{"formula": "gaseous SnCl3(StBu)⁻", "case": "doublet, anion of: (tert-butanethiolato)trichlorotin", "xc": "ωB97X-D3(BJ)", "widest Cl–Sn–S angle [degrees]": 106}